Computed values

## Na3BO3 (P63/m)
r²SCAN results
ρ_calc: 2.51 g/cm3
formation energy ΔEcp relative to the most competing phases: 30 meV per atom
E_coh per atom: 4.68 eV per atom

## Sn4AsP3 (P-3)
r2SCAN+rVV10 results
heat of formation: -0.05 eV per atom

## Lu2TeS2 (Immm), gap: HSE06, wavelength: 589, thickness: 500
r2SCAN with spin-orbit coupling, by independent particles and with the shift to HSE06's gap, at long wavelengths results
index of refraction n(λ → ∞) at the independent-particle level with spin-orbit effects: 2.56
long-wavelength birefringence in the independent-particle approximation with spin-orbit coupling: 0.274

## DyBiO3 (R3c), carriers: electrons, per-atom: 0.05
r²SCAN results
r2SCAN superconducting Tc for n-type doping of 0.05 electrons/atom: 12.1 K
superconducting Tc from an anisotropic r2SCAN calculation with 0.05 extra electrons/atom: 11.8 K
r2SCAN electron-phonon coupling constant λ at a doping of 0.05 electrons per atom: 1.59
ω_log (r2SCAN, electron doping of 0.05 e/atom): 7.8 meV

## DyMgB4 (221) (Cmmm)
r²SCAN results
workfunction: 3.67 eV

## Na2Si2O5 (I41)
HSE results
calculated bandgap energy: 6.14 eV

## MgNi3O7 (R-3)
r²SCAN results
modulus of elasticity in shear: 35 GPa
E: 95 GPa

## LiBaYSe3 (Cmcm)
HSE results
calculated bandgap energy: 2.28 eV

## MgSi5P2 (P-4m2)
r2SCAN+rVV10 results
bulk modulus B: 88 GPa

## NH4Zn4RhZr3F24 (P1)
r2SCAN+rVV10 results
bulk modulus B: 26 GPa

## Li3MgS8 (R-3)
r²SCAN results
ρ_calc: 2.23 g/cm3
formation energy ΔEcp relative to the most competing phases: 168 meV per atom
E_coh per atom: 3.17 eV per atom
total density of states (TDOS) at EF: 0.61 per eV per atom

## Pb4La2O7 (P-1)
r2SCAN with independent particles and HSE06's gap, at long wavelengths results
independent-particle birefringence Δn in the long-wavelength limit: 0.052
static refractive index in the independent-particle approximation: 2.17